compound	method	minimum adsorbate–surface Si–Cu distance [Å]	minimum adsorbate–surface H–Cu distance [Å]	max. Si-H bond length (adsorbate) [Å]	Si-Cl bond length of the adsorbed species [Å]
SiH₃Cl adsorbed on the Cu (111) facet	rev-vdW-DF2	2.35	1.63	1.68	2.11